First-principles data

We ran OFR2 on a chlorine dopant on a tellurium site (site 1 of 5) in Hg5CdSeTe5 [#1] (1 out of 10) (remark: doubtful: it includes the strain energy of another functional's geometry) and found that its ΔE_sub is -0.3 eV.

We ran DFT-LDA on an arsenic dopant on a tin site in SnTi3 [#221] (1 out of 8) (remark: doubtful: it includes the strain energy of another functional's geometry) and found that its ΔE_sub is -1.0 eV.

When Sn substituting for Al (site 1 of 4) in GaAl2AsSb2 [P3m1] (1 in 16) is calculated with DFT-LDA (remark: doubtful: it includes the strain energy of another functional's geometry), the ΔE_sub is 1.1 eV.

When an arsenic dopant on a selenium site in Hg3MgSe2Te2 [#35] (1 out of 8) is calculated with HSE (remark: doubtful: it includes the strain energy of another functional's geometry), the ΔE_sub is 1.8 eV.

We ran SevenNet-l3i5 (machine-learned potential) on a bromine dopant on a sulfur site in ordered MgS0.25Te0.75 [#31] (1 out of 4) and found that its ΔE_sub is 0.5 eV.

We ran HSE on a titanium dopant on a tantalum site in Mo3W2Ta [#123] (1 out of 4) (remark: doubtful) and found that its ΔE_sub is 0.0 eV.

When Mo substituting for Nb (15-fold site) in Nb4Cu3 [Cmmm] (1 in 16) is calculated with PET-OMat-S (machine-learned potential), the ΔE_sub is 0.5 eV.

We ran r²SCAN on a hafnium dopant on an yttrium site (next to 5 P and 1 Se) in Y4P3Se [#139] (1 out of 16) and found that its ΔE_sub is 1.6 eV.

When a copper dopant on a titanium site in Pd2Ti [#139] (1 out of 9) is calculated with GGA-PBEsol, the ΔE_sub is 1.7 eV.

When In substituting for Sb in Sc4CuC2Sb [P-6m2] (1 in 4) is calculated with r²SCAN, the ΔE_sub is 0.4 eV.

We ran r²SCAN on a silicon dopant on an aluminum site in Al2GaCu9 [#123] (1 out of 8) and found that its ΔE_sub is 0.6 eV.

When Ge substituting for Al in tau-MnAl [P4/mmm] (1 in 16) is calculated with r²SCAN, the ΔE_sub is 0.5 eV.

When a gallium dopant on a magnesium site in MgBaH4 [#63] (1 out of 8) is calculated with HSE (remark: doubtful: it includes the strain energy of another functional's geometry), the ΔE_sub is 2.4 eV.

We ran r2SCAN+SOC on a niobium dopant on a tantalum site in RhTaSi [#62] (1 out of 8) (remark: doubtful: it includes the strain energy of another functional's geometry) and found that its ΔE_sub is -0.2 eV.

When Fe substituting for Ni in PtPd4Ni4 [I4/mmm] (1 in 12) is calculated with r²SCAN, the ΔE_sub is -0.8 eV.

We ran rev-vdW-DF2 on La substituting for Y (site 2 of 4) in Y4CuSn8 [Pmm2] (1 in 8) (remark: doubtful: it includes the strain energy of another functional's geometry) and found that its ΔE_sub is 0.0 eV.